| Crystal | Symmetry | System | Theory | Remark | Result |
|---|---|---|---|---|---|
| non-crystalline InGaZnO$_{4}$ formed by cooling at 270 kelvin per picosecond | - | Ga atom (neighbours O at 1.91, 1.93, 2.05, 2.10 and 2.12 Å; H at 1.76 Å; nearest metal Ga at 2.99 Å; 1.76 Å from the defect) at an O vacancy holding one H (charge -1; as H on metal; the missing O was bonded to 2 In and 1 Ga; nearest metals Zn at 1.5 Å, In at 1.9 Å, Zn at 2.1 Å, Zn at 2.6 Å and Ga at 3.0 Å) | LAK ΔSCF on r²SCAN geometries | not checked against measurements; a learned potential made the glass; metals trap two of the electrons, and in HSE06 such forms are almost never as stable as charge +1; includes a lasting rearrangement of the glass; without the cell's charged background, about 0.2 eV higher per unit of positive charge | Ga 2p XPS binding energy shift vs. the mean over Ga atoms in the defect-free film 0.03 eV |
| gaseous Zr(NH2)(NMe2)⁺ | - | doublet, cation of: amido(dimethylamido)zirconium | ωB97X-D3(BJ) | - | Hirshfeld charge on Zr 0.92 e; Hirshfeld charge on the NH2 ligand -0.05 e; Hirshfeld charge of the dimethylamido group 0.13 e; Hirshfeld spin on Zr 0.95; Hirshfeld spin density on the amido ligand 0.02; sum of Hirshfeld atomic spin populations over the dimethylamido ligand 0.03 |
| gaseous [PbMe2]2 | - | - | PBE0-D3(BJ) | - | shortest center-to-ligand Pb-C distance 2.254 Å; largest Pb-C separation between central Pb and a ligand C 2.667 Å; IAO atomic charge at the Pb center 0.42 e; q$_{Bader}$(Pb), central atom 0.68 e; intramolecular distance between the two central atoms 2.911 Å |
| O vacancy close to the interface between SiO$_{2}$ and the underlying Si$_{3}$N$_{4}$ | - | interface 1, depth 1.5 Å into a-SiO$_{2}$, 2 silicon neighbors | DFT (r2SCAN) | one site in one model; a metastable level in HSE06; the carrier is trapped on other atoms nearby; not converged with the cell's size; the same calculation in HSE06 missed its lab check | defect level (+2/+1) above E$_{V}$ of a-Si$_{3}$N$_{4}$ 0.30 eV |
| an isolated pair of neutral B and K atoms | - | lowest electronic state found, spin-unrestricted | scalar-relativistic r²SCAN | - | total spin squared ⟨S²⟩ at an interatomic distance of 0.07 Å 12; total spin squared ⟨S²⟩ at an interatomic distance of 0.1 Å 6.00; total spin squared ⟨S²⟩ at an interatomic distance of 0.125 Å 2.01; total spin squared ⟨S²⟩ at an interatomic distance of 0.15 Å 2.00; total spin squared ⟨S²⟩ at an interatomic distance of 0.2 Å 2.00; total spin squared ⟨S²⟩ at an interatomic distance of 0.25 Å 0.00 |
| the reaction RuCl2(CO)3* + SiCl3* → RuCl(CO)3* + SiCl4* on Ru/Si-terminated CsCl-type RuSi(110) | - | - | harmonic transition-state theory on r²SCAN+rVV10//rev-vdW-DF2 | the same calculation in rev-vdW-DF2 missed its lab check on barriers; only an estimate, as no saddle converged; further bonds break past the saddle | log10 of the forward rate coefficient in s⁻¹ per surface site at 200 °C, for unit coverages of the reactants 4.3; log10 of the forward rate coefficient in s⁻¹ per surface site at 300 °C, for unit coverages of the reactants 6.0; log10 of the forward rate coefficient in s⁻¹ per surface site at 400 °C, for unit coverages of the reactants 7.2; log10(k$_{rev}$/s⁻¹) at 300 °C, per site at unit coverages 13.1 |
| one W atom on free-standing monolayer h-BN with a 21.8° tilt boundary of pentagons and heptagons, with N-N bonds | - | at the transition state for passing through | r²SCAN+rVV10 | the highest hop lies on one face, not in the crossing | atom height above the monolayer mid-plane 2.22 Å; electrons lost by W according to Bader charge analysis 0.47 e; Hirshfeld moment on W 3.94 μB; net spin moment 4 μB; shortest W-N distance 1.98 Å; shortest W-B distance 2.45 Å |
| amorphous SiO$_{2}$ bearing 4.1 OH groups per square nanometer | - | surface O atom (bonded to H and Si, and to Al of the adsorbate; donating an H bond to O; 1.5 Å below the adsorbate-free surface's top heavy atom) beside intact adsorbed Al(NMe2)3, 0.69 nm⁻² coverage | r²SCAN on r²SCAN+rVV10 geometries | one small patch, and a learned potential made the glass; the surface is metastable, as it has a lower form; at best metastable, as a reacted form is lower | O Bader charge (ground state) -1.54 e; Q$_{Bader}$ of O (final state, incl. core-hole charge) -0.94 e |
| Si(100)-(2×1), with one H on each dimer atom | - | reaction Si-H* + SiMe3(NC4H8) → Si-SiMe3* + pyrrolidine (ligand exchange on a hydrogen-ended surface), 1.18 nm² cell | r²SCAN+rVV10 | - | ZPE(TS) − ZPE(adsorbed state) 0.10 eV; zero-point correction to E$_{TS}$, with the separated reactants as the zero of energy 0.10 eV; zero-point energy correction to the adsorption energy before reaction 0.00 eV; change in zero-point energy from the separated reactants to the separated products 0.11 eV |
| CH$_{3}$CHOH on the (0001) surface of cobalt | - | - | optB88-vdW//rev-vdW-DF2 | the same calculation in rev-vdW-DF2 missed its lab check | formation energy (gas-phase references: CH$_{4}$, H$_{2}$O, H$_{2}$) 1.67 eV |
| theta-Al$_{2}$O$_{3}$ | - | F-on-O substitution neighboring a N-on-O substitution, global-minimum configuration found for each charge state | hybrid DFT (HSE06) | the supercell may bias an open shell's anisotropy; not checked against measurements | minimum eigenvalue of the elastic dipole tensor P(q = +1), electron chemical potential at the VBM (positive for a defect that expands the host) 2.2 eV; elastic dipole P$_{mid}$ (intermediate eigenvalue, positive for outward expansion of the crystal), charge +1, E$_{F}$ = VBM 5.2 eV; largest principal value of the elastic dipole tensor in charge state +1 with the Fermi level at the VBM (positive for lattice expansion) 8.3 eV |
| wurtzite AlN with 16.7% Ca and 16.7% Ti on the cation sublattice | - | film orientation (0001), +3% biaxial strain, single quasi-random Al$_{32}$Ca$_{8}$Ti$_{8}$N$_{48}$ supercell, mono-domain | DFT (PBEsol) | not checked against measurements | elastic tensor component C$_{11}$ 245 GPa; elastic tensor component C$_{12}$ 108 GPa; elastic tensor component C$_{13}$ 106 GPa; elastic tensor component C$_{33}$ 162 GPa; elastic tensor component C$_{44}$ 94 GPa |
| rutile (TiO$_{2}$) | - | Cu-on-Ti substitution, charge -1, spin 1, about D2h symmetry, nucleus: O with 2 Ti at 1.90 to 1.92 Å and 1 Cu at 1.99 Å, 1.99 Å from the atom with the most spin, mean of 4 alike | DD-PBE0 on HSE06 geometries | - | isotropic ¹⁷O HFCC -23.0 MHz; anisotropic ¹⁷O hyperfine coupling constant b (A∥ = a + 2b) -12.9 MHz; electric quadrupole interaction constant eQV_zz/h of O-17 -3.96 MHz; site spin magnetisation (Voronoi-cell integration) 0.154 electrons |
| La-doped, O-deficient tetragonal Hf$_{0.5}$Zr$_{0.5}$O$_{2}$ (P42/nmc) with La on 12.5% of cation sites and compensating vacancies on 3.12% of O sites | - | epitaxially strained to the (111) plane of the polar phase at 0% biaxial strain, in its own lowest-energy orientation, single Hf$_{14}$Zr$_{14}$La$_{4}$O$_{62}$ SQS | DFT (r2SCAN) | the same calculation in r2SCAN+rVV10 missed its lab check; the tetragonal cell is distorted, and is tetragonal only on average | mean strain-clamped static permittivity, electronic plus ionic 33.8; static relative permittivity perpendicular to the film plane, strain held fixed, 4-fold axis inclined about 55° to the normal 29.3; smallest principal component of the clamped static dielectric tensor 27.5; median principal value of the static relative permittivity tensor, constant strain 32.6; largest principal static ε$_{r}$ at constant strain 41.2 |
| amorphous HfO$_{2}$ surface bearing 6.7 OH groups per nm² | - | reaction O-[C3H9Si]* + HfCp2Cl2 → O-Hf(C5H5)2Cl* + [C3H9Si]Cl (HfCp2Cl2 = dichlorobis(cyclopentadienyl)hafnium) at a full inhibitor layer of (dimethylamino)trimethylsilane (bound by SiMe3(NMe2) + H* → SiC3H9* + C2H7N; 2.5 per nm²), cell footprint 1.19 nm², gas pressure set to 10 Pa | transition-state theory on optB88-vdW//r²SCAN+rVV10 | not checked against measurements; a higher saddle may lie on the way; an unconfirmed saddle; one patch of a glass that a learned potential made; with estimated vibrations | log10 of the forward rate constant from the adsorbed state (s⁻¹) at 250 °C -20.1 |
| Cu diffusion along the Σ9 (221)[1-10] symmetric tilt grain boundary in fcc Au | - | - | DFT (PBEsol) | the same calculation in r2SCAN missed its lab check; may depend on the cell's width | activation energy in the easiest direction minus the bulk value -0.52 eV; activation energy in the easiest direction minus the bulk value, plus the segregation energy -0.52 eV |
| unpassivated Rh(111) surface | - | reaction Et* + H* → C2H6 (ligand's removal by adsorbed hydrogen; following C2H6 → Et* + H*), 0.99 nm² surface cell | rev-vdW-DF2//r²SCAN+rVV10 | not checked against measurements; its electronic state is in doubt; r2SCAN+rVV10's magnetism here may be an artefact | reaction energy ΔE$_{r}$ to the isolated products 0.20 eV; reaction energy to the adsorbed products, before desorption -0.07 eV; energy cost of desorbing the gaseous product from the surface 0.27 eV |
| amorphous In-Ga-Zn oxide (In:Ga:Zn = 5:1:3) | - | Ga atom (bonded to 4 O; 3.35 Å from the defect) at an O vacancy holding one H (charge +1; as H on metal; the missing O was bonded to 1 Ga and 2 Zn; nearest metals Ga at 1.9 Å, Zn at 2.0 Å, Zn at 2.3 Å, In at 3.0 Å and Ga at 3.4 Å) | DFT (r2SCAN) | such values missed their lab check; a learned potential made the glass | nuclear quadrupole coupling constant C_Q of ⁷¹Ga 18.6 MHz; quadrupolar asymmetry parameter η$_{Q}$ 0.10 |
| NiSi | Pnma, no. 62 | migration of the Pd interstitial, short axis b, intermediate axis a, long axis c | DFT (r2SCAN) | - | Bader charge on Pd in the most stable configuration -0.70 e; Pd magnetic moment in the lowest-energy configuration 0.0 μB; relaxation volume in the lowest-energy state 18.7 Å^3; closest Pd-Si contact in the lowest-energy structure 2.34 Å; closest Pd-Ni contact in the lowest-energy structure 2.54 Å |
| chlorine diffusion along the coincidence-site-lattice interface between copper (111) and nitrogen-terminated TiN(111) | - | 4:3 coincidence cell, rotation angle 30°, TiN strained by -2.4% and -2.4% | DFT (r2SCAN) | this method missed its lab check; an idealized interface | ΔE$_{sub}$ of Cl relative to the most stable Cl state there 0.19 eV; energy of the Cl_Cu–v_Cu pair above the most favourable Cl configuration there 0.00 eV |
| an isolated pair of neutral Cu and Rb atoms | - | lowest electronic state found, head-on collision, by centre-of-mass energy | scalar-relativistic MP2 | not checked against measurements | r$_{min}$ at 1000 eV 0.595 Å; r$_{min}$ at 3000 eV 0.4132 Å |
| CH$_{2}$C(CH)CH$_{2}$* → CH$_{2}$CCH$_{2}$* + CH* on Al/Rh-terminated RhAl(110) | - | - | r²SCAN+rVV10//rev-vdW-DF2 | not checked against measurements | reaction energy for separately adsorbed reactants and products 0.41 eV |
| a free-standing (010) film of 6 cation layers cut from non-polar orthorhombic (Pbcn) ZrO2 | - | indexed on a 5.0 × 5.6 × 5.2 Å cell, bare | r²SCAN+rVV10 | not checked against measurements; the Pbcn crystal isn't quite a minimum; the film left that phase as it relaxed, and what it became depends on the search | mean Bader charge of the cations in cation layer 1, counted inward from the surface and averaged over the two faces 2.60 e; mean Bader charge of the cations in cation layer 2, counted inward from the surface and averaged over the two faces 2.67 e; mean Bader charge of the cations in cation layer 3, counted inward from the surface and averaged over the two faces 2.68 e |
| Ru in place of one Si atom 0.6 Å below the Co/Si-terminated CoSi(100) surface | - | - | rev-vdW-DF2 | - | Ru height above the topmost atoms of the clean surface -0.68 Å; off-center displacement of Ru 0.07 Å; distance between Ru and the closest Co atom 2.32 Å; distance between Ru and the closest Si atom 2.64 Å; atoms-in-molecules (AIM) charge of ruthenium -0.15 e; largest host-lattice atomic displacement u$_{max}$ 0.11 Å |